BiSc₂Te (#166)
functional: HSE06
density of states within about 0.2 eV of the Fermi level: 0.438 states/eV per atom
mean Fermi velocity: 5.960 10⁵ m/s

Ga₃Ag₃Ca (#11), (001) face, 8.9-Å-thick slab
functional: r²SCAN
density of states within about 0.2 eV of the Fermi level: 0.390 states/eV per atom

Au4InGa2 (R-3m), (10-11) surface, 10.9 Å film
functional: LDA
density of states within about 0.2 eV of the Fermi level: 0.348 states/eV per atom

In₄AgRh₅ (#123), (101) face, 12.5-Å-thick slab
functional: HSE06
density of states within about 0.2 eV of the Fermi level: 0.282 states/eV per atom